Relaxed structures from a DFT study of EtSH adsorbed on bare Re(0001)

They can include metastable forms and reference structures, such as a clean host or a free molecule. Learned potentials proposed many of the starting structures, and made any amorphous part.

A slab (C2H6Re64S), relaxed in r2SCAN+rVV10 with the first 32 atoms held:
73
Lattice="11.0061 0 0 -5.503 9.5315 0 0 0 28" pbc="T T F"
Re 0 1.589 5
Re 2.752 1.589 5
Re 5.503 1.589 5
Re 8.255 1.589 5
Re -1.376 3.971 5
Re 1.376 3.971 5
Re 4.127 3.971 5
Re 6.879 3.971 5
Re -2.752 6.354 5
Re 0 6.354 5
Re 2.752 6.354 5
Re 5.503 6.354 5
Re -4.127 8.737 5
Re -1.376 8.737 5
Re 1.376 8.737 5
Re 4.127 8.737 5
Re 1.376 0.794 7.226
Re 4.127 0.794 7.226
Re 6.879 0.794 7.226
Re 9.63 0.794 7.226
Re 0 3.177 7.226
Re 2.752 3.177 7.226
Re 5.503 3.177 7.226
Re 8.255 3.177 7.226
Re -1.376 5.56 7.226
Re 1.376 5.56 7.226
Re 4.127 5.56 7.226
Re 6.879 5.56 7.226
Re -2.752 7.943 7.226
Re 0 7.943 7.226
Re 2.752 7.943 7.226
Re 5.503 7.943 7.226
Re -0.001 1.593 9.519
Re 2.749 1.593 9.519
Re 5.5 1.593 9.508
Re 8.255 1.595 9.51
Re -1.379 3.97 9.518
Re 1.373 3.974 9.516
Re 4.126 3.971 9.513
Re 6.877 3.973 9.521
Re -2.756 6.353 9.518
Re -0.006 6.364 9.53
Re 2.752 6.364 9.534
Re 5.503 6.354 9.519
Re -4.129 8.742 9.504
Re -1.383 8.739 9.511
Re 4.13 8.74 9.51
Re 1.373 8.726 9.57
Re 1.376 0.783 11.608
Re 4.129 0.807 11.6
Re 6.883 0.838 11.586
Re 9.63 0.805 11.601
Re -0.004 3.17 11.621
Re 2.756 3.173 11.614
Re 5.505 3.182 11.602
Re 8.257 3.185 11.611
Re -1.377 5.548 11.596
Re 1.377 5.516 11.584
Re 4.134 5.55 11.597
Re 6.881 5.567 11.607
Re -2.742 7.946 11.595
Re 5.492 7.947 11.596
Re -0.025 7.939 11.699
Re 2.775 7.938 11.698
S 1.381 7.937 13.618
H 6.753 0.661 14.276
H 1.407 6.913 14.521
H 3.601 9.501 14.81
C 1.461 9.288 14.861
H 0.625 9.124 15.545
C 2.807 9.348 15.545
H 3.017 8.427 16.093
H 8.328 0.647 16.252

A slab (C2H6Re64S), relaxed in r2SCAN+rVV10 with the first 32 atoms held:
73
Lattice="11.0061 0 0 -5.503 9.5315 0 0 0 28" pbc="T T F"
Re 0 1.589 5
Re 2.752 1.589 5
Re 5.503 1.589 5
Re 8.255 1.589 5
Re -1.376 3.971 5
Re 1.376 3.971 5
Re 4.127 3.971 5
Re 6.879 3.971 5
Re -2.752 6.354 5
Re 0 6.354 5
Re 2.752 6.354 5
Re 5.503 6.354 5
Re -4.127 8.737 5
Re -1.376 8.737 5
Re 1.376 8.737 5
Re 4.127 8.737 5
Re 1.376 0.794 7.226
Re 4.127 0.794 7.226
Re 6.879 0.794 7.226
Re 9.63 0.794 7.226
Re 0 3.177 7.226
Re 2.752 3.177 7.226
Re 5.503 3.177 7.226
Re 8.255 3.177 7.226
Re -1.376 5.56 7.226
Re 1.376 5.56 7.226
Re 4.127 5.56 7.226
Re 6.879 5.56 7.226
Re -2.752 7.943 7.226
Re 0 7.943 7.226
Re 2.752 7.943 7.226
Re 5.503 7.943 7.226
Re 0.006 1.59 9.522
Re 5.496 1.589 9.518
Re 8.256 1.594 9.51
Re -1.379 3.973 9.519
Re 1.377 3.97 9.517
Re 4.124 3.97 9.516
Re 6.878 3.975 9.518
Re -2.751 6.355 9.523
Re 0 6.354 9.512
Re 2.748 6.36 9.511
Re 5.498 6.355 9.514
Re -4.127 8.742 9.541
Re -1.38 8.737 9.518
Re 1.376 8.742 9.514
Re 4.122 8.737 9.516
Re 2.748 1.582 9.581
Re 6.886 0.793 11.596
Re 9.623 0.797 11.6
Re -0.022 3.194 11.597
Re 2.759 3.223 11.628
Re 5.531 3.196 11.595
Re 8.26 3.171 11.611
Re -1.368 5.567 11.609
Re 1.371 5.567 11.592
Re 4.138 5.566 11.587
Re 6.871 5.555 11.62
Re -2.718 7.894 11.603
Re 0 7.947 11.593
Re 2.755 7.94 11.608
Re 5.468 7.918 11.61
Re 1.301 0.811 11.701
Re 4.209 0.777 11.686
H -4.17 8.674 12.666
S 2.777 1.334 13.512
H 2.834 3.842 13.778
C 2.733 2.957 14.441
H 0.584 3.023 14.587
H 3.644 2.931 15.043
C 1.458 3.042 15.246
H 1.437 3.979 15.806
H 1.375 2.21 15.946

A slab (C2H6Re64S), relaxed in r2SCAN+rVV10 with the first 32 atoms held:
73
Lattice="11.0061 0 0 -5.503 9.5315 0 0 0 28" pbc="T T F"
Re 0 1.589 5
Re 2.752 1.589 5
Re 5.503 1.589 5
Re 8.255 1.589 5
Re -1.376 3.971 5
Re 1.376 3.971 5
Re 4.127 3.971 5
Re 6.879 3.971 5
Re -2.752 6.354 5
Re 0 6.354 5
Re 2.752 6.354 5
Re 5.503 6.354 5
Re -4.127 8.737 5
Re -1.376 8.737 5
Re 1.376 8.737 5
Re 4.127 8.737 5
Re 1.376 0.794 7.226
Re 4.127 0.794 7.226
Re 6.879 0.794 7.226
Re 9.63 0.794 7.226
Re 0 3.177 7.226
Re 2.752 3.177 7.226
Re 5.503 3.177 7.226
Re 8.255 3.177 7.226
Re -1.376 5.56 7.226
Re 1.376 5.56 7.226
Re 4.127 5.56 7.226
Re 6.879 5.56 7.226
Re -2.752 7.943 7.226
Re 0 7.943 7.226
Re 2.752 7.943 7.226
Re 5.503 7.943 7.226
Re 2.746 1.591 9.536
Re 5.502 1.595 9.502
Re 8.251 1.592 9.511
Re -1.384 3.973 9.51
Re 1.38 3.972 9.503
Re 4.126 3.977 9.519
Re 6.875 3.974 9.519
Re -2.758 6.352 9.501
Re -0.001 6.358 9.518
Re 2.754 6.353 9.511
Re 5.498 6.353 9.518
Re -4.132 8.739 9.534
Re -1.38 8.74 9.542
Re 1.372 8.735 9.519
Re 4.127 8.735 9.504
Re -0.006 1.592 9.584
Re 4.154 0.808 11.624
Re 6.874 0.791 11.593
Re 2.774 3.197 11.592
Re 5.498 3.166 11.61
Re 8.226 3.193 11.595
Re -1.374 5.561 11.594
Re 1.378 5.561 11.596
Re 4.12 5.564 11.622
Re 6.887 5.57 11.61
Re -2.753 7.914 11.623
Re 0.01 7.935 11.61
Re 2.75 7.937 11.595
Re 5.497 7.915 11.588
Re 1.412 0.776 11.714
Re 9.579 0.756 11.663
Re 0.009 3.248 11.67
H -2.713 9.511 12.715
S -0.033 1.629 13.377
H 2.453 1.977 14.945
H 1.563 3.506 15.003
C 0.321 1.752 15.186
C 1.615 2.495 15.415
H 0.349 0.719 15.536
H -0.548 2.26 15.605
H 1.81 2.567 16.487

A slab (C2H6Re64S), relaxed in r2SCAN+rVV10 with the first 32 atoms held:
73
Lattice="11.0061 0 0 -5.503 9.5315 0 0 0 28" pbc="T T F"
Re 0 1.589 5
Re 2.752 1.589 5
Re 5.503 1.589 5
Re 8.255 1.589 5
Re -1.376 3.971 5
Re 1.376 3.971 5
Re 4.127 3.971 5
Re 6.879 3.971 5
Re -2.752 6.354 5
Re 0 6.354 5
Re 2.752 6.354 5
Re 5.503 6.354 5
Re -4.127 8.737 5
Re -1.376 8.737 5
Re 1.376 8.737 5
Re 4.127 8.737 5
Re 1.376 0.794 7.226
Re 4.127 0.794 7.226
Re 6.879 0.794 7.226
Re 9.63 0.794 7.226
Re 0 3.177 7.226
Re 2.752 3.177 7.226
Re 5.503 3.177 7.226
Re 8.255 3.177 7.226
Re -1.376 5.56 7.226
Re 1.376 5.56 7.226
Re 4.127 5.56 7.226
Re 6.879 5.56 7.226
Re -2.752 7.943 7.226
Re 0 7.943 7.226
Re 2.752 7.943 7.226
Re 5.503 7.943 7.226
Re 2.75 1.594 9.53
Re 5.5 1.589 9.51
Re 8.247 1.595 9.496
Re -1.378 3.978 9.509
Re 1.378 3.982 9.514
Re 4.124 3.976 9.511
Re 6.872 3.974 9.511
Re -2.754 6.357 9.512
Re -0.006 6.356 9.524
Re 2.744 6.352 9.511
Re 5.499 6.356 9.506
Re -1.374 8.739 9.513
Re 1.37 8.735 9.505
Re -0.004 1.584 9.563
Re -4.139 8.745 9.565
Re 4.125 8.743 9.558
Re 4.144 0.777 11.615
Re 6.884 0.795 11.586
Re -0.003 3.208 11.593
Re 2.746 3.21 11.617
Re 5.509 3.18 11.605
Re 8.261 3.175 11.597
Re -1.376 5.56 11.602
Re 1.378 5.556 11.605
Re 4.126 5.56 11.597
Re 6.879 5.565 11.601
Re -2.728 7.925 11.594
Re 2.726 7.925 11.589
Re 0.001 7.951 11.593
Re 1.358 0.786 11.73
Re 9.609 0.81 11.692
Re 5.504 7.914 11.678
H 2.745 1.595 12.726
S 5.445 9.527 13.451
H -0.883 2.41 14.928
H 0.886 2.426 14.867
C 0.029 0.479 15.233
C 0.022 1.983 15.367
H 0.943 0.017 15.608
H 10.168 0.005 15.695
H 0.056 2.258 16.423

A slab (C2H6Re64S), relaxed in rev-vdW-DF2 with the first 32 atoms held:
73
Lattice="11.06 0 0 -5.53 9.5782 0 0 0 28.1372" pbc="T T F"
Re 0 1.597 5.024
Re 2.765 1.597 5.024
Re 5.53 1.597 5.024
Re 8.295 1.597 5.024
Re -1.383 3.99 5.024
Re 1.383 3.99 5.024
Re 4.147 3.99 5.024
Re 6.913 3.99 5.024
Re -2.766 6.385 5.024
Re 0 6.385 5.024
Re 2.766 6.385 5.024
Re 5.53 6.385 5.024
Re -4.147 8.78 5.024
Re -1.383 8.78 5.024
Re 1.383 8.78 5.024
Re 4.147 8.78 5.024
Re 1.383 0.798 7.261
Re 4.147 0.798 7.261
Re 6.913 0.798 7.261
Re 9.677 0.798 7.261
Re 0 3.193 7.261
Re 2.765 3.193 7.261
Re 5.53 3.193 7.261
Re 8.295 3.193 7.261
Re -1.383 5.587 7.261
Re 1.383 5.587 7.261
Re 4.147 5.587 7.261
Re 6.913 5.587 7.261
Re -2.766 7.982 7.261
Re 0 7.982 7.261
Re 2.765 7.982 7.261
Re 5.53 7.982 7.261
Re 0 1.6 9.562
Re 2.764 1.6 9.562
Re 5.527 1.601 9.552
Re 8.298 1.602 9.554
Re -1.385 3.989 9.561
Re 1.381 3.991 9.558
Re 4.148 3.99 9.558
Re 6.912 3.992 9.565
Re -2.769 6.384 9.563
Re -0.005 6.394 9.572
Re 2.768 6.394 9.576
Re 5.532 6.385 9.563
Re -4.148 8.784 9.55
Re -1.387 8.78 9.554
Re 1.382 8.768 9.608
Re 4.151 8.781 9.553
Re 6.917 0.842 11.641
Re 1.386 5.54 11.638
Re 1.384 0.787 11.664
Re 4.151 0.81 11.655
Re 9.678 0.808 11.657
Re -0.003 3.185 11.675
Re 2.771 3.187 11.669
Re 5.534 3.196 11.66
Re 8.299 3.198 11.668
Re -1.382 5.574 11.653
Re 4.155 5.576 11.653
Re 6.915 5.592 11.663
Re -2.755 7.983 11.652
Re -0.023 7.979 11.745
Re 2.788 7.979 11.743
Re 5.523 7.983 11.653
S 1.39 7.956 13.686
H 6.784 0.637 14.377
H 1.419 6.911 14.586
H 3.626 9.522 14.887
C 1.475 9.3 14.956
H 0.639 9.12 15.65
C 2.831 9.354 15.63
H 3.052 8.421 16.17
H 8.383 0.603 16.354

A slab (C2H6Re64S), relaxed in vdW-DF2 with the first 32 atoms held:
73
Lattice="11.3362 0 0 -5.6681 9.8175 0 0 0 28.84" pbc="T T F"
Re 0 1.637 5.15
Re 2.835 1.637 5.15
Re 5.668 1.637 5.15
Re 8.503 1.637 5.15
Re -1.417 4.09 5.15
Re 1.417 4.09 5.15
Re 4.251 4.09 5.15
Re 7.085 4.09 5.15
Re -2.835 6.545 5.15
Re 0 6.545 5.15
Re 2.835 6.545 5.15
Re 5.668 6.545 5.15
Re -4.251 8.999 5.15
Re -1.417 8.999 5.15
Re 1.417 8.999 5.15
Re 4.251 8.999 5.15
Re 1.417 0.818 7.443
Re 4.251 0.818 7.443
Re 7.085 0.818 7.443
Re 9.919 0.818 7.443
Re 0 3.272 7.443
Re 2.835 3.272 7.443
Re 5.668 3.272 7.443
Re 8.503 3.272 7.443
Re -1.417 5.727 7.443
Re 1.417 5.727 7.443
Re 4.251 5.727 7.443
Re 7.085 5.727 7.443
Re -2.835 8.181 7.443
Re 0 8.181 7.443
Re 2.835 8.181 7.443
Re 5.668 8.181 7.443
Re 0 1.639 9.805
Re 2.833 1.638 9.806
Re 5.664 1.641 9.792
Re 8.505 1.642 9.795
Re -1.42 4.089 9.804
Re 1.415 4.089 9.797
Re 4.251 4.09 9.8
Re 7.084 4.092 9.808
Re -2.838 6.544 9.806
Re 5.67 6.544 9.807
Re -0.007 6.556 9.817
Re 2.838 6.557 9.822
Re -4.251 9.002 9.793
Re -1.419 8.995 9.803
Re 4.251 8.997 9.803
Re 1.416 8.986 9.855
Re 4.255 0.831 11.947
Re 9.919 0.83 11.949
Re 7.089 0.873 11.924
Re -1.417 5.712 11.944
Re 1.421 5.665 11.922
Re 4.258 5.714 11.945
Re -2.826 8.182 11.945
Re 5.661 8.181 11.946
Re 1.419 0.804 11.955
Re -0.005 3.262 11.966
Re 2.841 3.264 11.96
Re 5.671 3.277 11.951
Re 8.506 3.28 11.959
Re 7.088 5.732 11.955
Re -0.02 8.18 12.04
Re 2.852 8.183 12.043
S 1.428 8.133 14.11
H 6.931 0.557 14.942
H 1.461 7.057 14.961
H 3.652 9.723 15.437
C 1.498 9.449 15.47
H 0.679 9.21 16.151
C 2.862 9.497 16.156
H 3.098 8.549 16.645
H 8.526 0.462 16.919

A slab (C2H6Re64S), relaxed in rev-vdW-DF2 with the first 32 atoms held:
73
Lattice="11.06 0 0 -5.53 9.5782 0 0 0 28.1372" pbc="T T F"
Re 0 1.597 5.024
Re 2.765 1.597 5.024
Re 5.53 1.597 5.024
Re 8.295 1.597 5.024
Re -1.383 3.99 5.024
Re 1.383 3.99 5.024
Re 4.147 3.99 5.024
Re 6.913 3.99 5.024
Re -2.766 6.385 5.024
Re 0 6.385 5.024
Re 2.766 6.385 5.024
Re 5.53 6.385 5.024
Re -4.147 8.78 5.024
Re -1.383 8.78 5.024
Re 1.383 8.78 5.024
Re 4.147 8.78 5.024
Re 1.383 0.798 7.261
Re 4.147 0.798 7.261
Re 6.913 0.798 7.261
Re 9.677 0.798 7.261
Re 0 3.193 7.261
Re 2.765 3.193 7.261
Re 5.53 3.193 7.261
Re 8.295 3.193 7.261
Re -1.383 5.587 7.261
Re 1.383 5.587 7.261
Re 4.147 5.587 7.261
Re 6.913 5.587 7.261
Re -2.766 7.982 7.261
Re 0 7.982 7.261
Re 2.765 7.982 7.261
Re 5.53 7.982 7.261
Re 5.532 1.601 9.546
Re 1.388 3.991 9.547
Re -2.769 6.382 9.544
Re 4.149 8.777 9.548
Re -0.003 1.598 9.624
Re 2.762 1.597 9.578
Re 8.293 1.599 9.555
Re -1.388 3.991 9.554
Re 4.149 3.995 9.562
Re 6.91 3.992 9.563
Re 0.001 6.388 9.561
Re 2.769 6.384 9.555
Re 5.527 6.383 9.562
Re -4.15 8.781 9.577
Re -1.385 8.781 9.584
Re 1.38 8.777 9.562
Re 6.91 0.793 11.65
Re 2.791 3.212 11.647
Re -1.379 5.587 11.65
Re 5.526 7.951 11.645
Re 4.178 0.813 11.678
Re 9.625 0.758 11.713
Re 5.527 3.182 11.665
Re 8.267 3.209 11.652
Re 0.011 3.265 11.72
Re 1.387 5.588 11.652
Re 4.142 5.591 11.677
Re 6.923 5.596 11.665
Re -2.765 7.949 11.677
Re 0.011 7.973 11.664
Re 2.765 7.975 11.651
Re 1.419 0.78 11.761
H -2.723 9.555 12.771
S -0.032 1.634 13.434
H 2.455 1.968 15.045
H 1.564 3.511 15.103
C 0.308 1.751 15.262
C 1.605 2.49 15.51
H 0.326 0.708 15.607
H -0.572 2.265 15.675
H 1.79 2.554 16.593

A slab (C2H6Re64S), relaxed in vdW-DF2 with the first 32 atoms held:
73
Lattice="11.3362 0 0 -5.6681 9.8175 0 0 0 28.84" pbc="T T F"
Re 0 1.637 5.15
Re 2.835 1.637 5.15
Re 5.668 1.637 5.15
Re 8.503 1.637 5.15
Re -1.417 4.09 5.15
Re 1.417 4.09 5.15
Re 4.251 4.09 5.15
Re 7.085 4.09 5.15
Re -2.835 6.545 5.15
Re 0 6.545 5.15
Re 2.835 6.545 5.15
Re 5.668 6.545 5.15
Re -4.251 8.999 5.15
Re -1.417 8.999 5.15
Re 1.417 8.999 5.15
Re 4.251 8.999 5.15
Re 1.417 0.818 7.443
Re 4.251 0.818 7.443
Re 7.085 0.818 7.443
Re 9.919 0.818 7.443
Re 0 3.272 7.443
Re 2.835 3.272 7.443
Re 5.668 3.272 7.443
Re 8.503 3.272 7.443
Re -1.417 5.727 7.443
Re 1.417 5.727 7.443
Re 4.251 5.727 7.443
Re 7.085 5.727 7.443
Re -2.835 8.181 7.443
Re 0 8.181 7.443
Re 2.835 8.181 7.443
Re 5.668 8.181 7.443
Re 2.829 1.635 9.825
Re 5.669 1.64 9.787
Re 8.502 1.637 9.8
Re -1.42 4.09 9.801
Re 1.419 4.089 9.792
Re 4.252 4.096 9.804
Re 7.083 4.092 9.805
Re -2.838 6.542 9.786
Re 0.001 6.548 9.803
Re 2.837 6.543 9.798
Re 5.664 6.542 9.804
Re -4.252 9.003 9.824
Re -1.419 9 9.831
Re 1.414 8.996 9.804
Re 4.251 8.999 9.792
Re -0.002 1.639 9.876
Re 7.081 0.812 11.939
Re 2.867 3.296 11.934
Re 8.465 3.292 11.941
Re -1.412 5.726 11.939
Re 1.42 5.726 11.942
Re 5.663 8.143 11.933
Re 2.833 8.175 11.942
Re 4.287 0.837 11.973
Re 9.862 0.772 12.006
Re 5.665 3.258 11.955
Re 0.013 3.35 12.022
Re 4.243 5.732 11.969
Re 7.098 5.739 11.955
Re -2.836 8.142 11.972
Re 0.013 8.171 11.954
Re 1.448 0.801 12.059
H -2.787 9.793 13.046
S -0.032 1.674 13.806
H 2.474 1.901 15.518
H 1.639 3.462 15.604
C 0.313 1.742 15.686
H 0.296 0.697 15.997
C 1.639 2.435 15.976
H -0.548 2.269 16.097
H 1.803 2.463 17.057
